Computed values

Sc-Hf-Zr compound ScHfZr₂ (space group R3m)
functional: r2SCAN
ħω_p: 3.75 eV
Fermi velocity vF (rms): 3.46 ×10⁵ m/s
ρ0λ product: 12.8 ×10⁻¹⁶ Ω m²
min. plasma freq.: 2.54 eV
ωp,max: 4.22 eV
best-axis ρλ: 10.3 ×10⁻¹⁶ Ω m²

strontium lead manganese chloride (SrPbMnCl₆) (space group P-31c)
functional: HSE06
theoretical band gap: 4.68 eV

Ca-Y-Pt compound CaYPt₂ (space group Pmn2₁)
functional: r2SCAN
bulk modulus B: 86 GPa

lead actinium telluride (PbAc₃Te₂) (space group Immm)
functional: r2SCAN+rVV10
theoretical band gap: 0.00 eV

K3MgIn3Br8 (space group R-3m)
functional: r2SCAN+rVV10 shifted to the HSE06 gap
refractive index for 589 nm light polarised normal to the c axis: 1.93
nc(589 nm): 1.99

Rb₂ThS₄H₂ (space group C2/m)
functional: HSE06
theoretical minimum direct energy gap: 3.44 eV
theoretical electronic band gap Eg with SOC included: 3.45 eV
theoretical lowest direct energy gap with spin–orbit effects: 3.45 eV

Pd13Al5 (space group C2/m)
functional: r2SCAN
formation enthalpy: -0.71 eV atom⁻¹

manganese palladium platinum arsenide (MnPdPt₄As) (space group P4/mmm)
functional: r2SCAN
real part ε1 of the complex permittivity for 633 nm light: -4.0
optical dielectric constant (imaginary part, 633 nm): 31

C₁₂H₁₈ClNO₂ (space group P2₁)
functional: HSE06
theoretical band gap: 5.18 eV

Au4InGe (space group C2/m)
functional: r2SCAN
spectral extent of optical hyperbolicity: 0.00 eV
average interband dielectric loss factor ε″ over the 800–2500 nm band: 57

Mo4N3 (space group Imm2)
functional: r2SCAN
lightness (L*): 78
CIELAB a* (+ red, − green): -1
CIE b*: 4
CIELAB chroma C*: 4

La-Y compound La₄Y₅ (space group I4/mmm)
functional: r2SCAN
formation enthalpy: 0.04 eV atom⁻¹

Ca-Mg-Cu compound Ca₁₂MgCu₆ (space group Im-3)
functional: r2SCAN
Vzz(Ca): 1.35 ×10²¹ V/m²
Ca quadrupolar asymmetry parameter ηQ: 0.62
magnitude of the Ca quadrupole coupling constant: 1.34 MHz
highest NQR transition frequency for Ca: 0.275 MHz
Vzz(Mg): 0.00 ×10²¹ V/m²
Vzz(Cu): 3.32 ×10²¹ V/m²

Na6HfO5 (space group I4mm)
functional: r2SCAN
theoretical band gap: 3.13 eV

francium tantalum fluoride (FrTaF₆) (space group R-3)
functional: HSE06
theoretical band gap: 8.59 eV

MgMnC₂O₆ (space group R-3)
functional: r2SCAN+U
bulk modulus B: 115 GPa